When SnSiO4 (C2221) (+0.8% uniaxial strain along [100]) is calculated with SevenNet-l3i5 (machine-learned potential), the volume is 17.6 Å³ per atom. When delta-MgB$_2$H$_8$ (under biaxial strain of -1% in the (100) plane) is calculated with DFT-PBEsol, the energy relative to the unstrained cell is 0.159 meV/atom and the mean in-plane stress, positive in tension is -0.301 GPa. We ran rSCAN on HfNbCr$_2$Mo$_4$ (P4/mmm, No. 123) and found that its computed band gap is 0.00 eV. We ran mBJ on K$_3$Sb$_2$Cl$_9$ (P321, No. 150) and found that its mean electron effective mass is 1.13 electron masses. We ran DFT (LDA) on Ni$_3$Fe$_5$ (Cmm2, No. 35) (under an applied pressure of 12 GPa) and found that its density of states within about 0.2 eV of the Fermi level is 0.897 states/eV per atom, its spin polarisation near the Fermi level is -9.59 % and its largest spin moment on one atom is 2.581 μB. When Ba₂HfZrTe₆ (P3̄m1) (pressure: 1 GPa) is calculated with DFT-PBE, the change in volume is -2.944 %. When YAlN$_2$ (R$\bar{3}$m, No. 166) is calculated with r2SCAN+rVV10, the mean electron effective mass is 0.33 electron masses. When Cs$_3$Cl$_2$Br (Immm, No. 71) is calculated with vdW-DF-cx, the elastic Debye temperature is 127.5 K.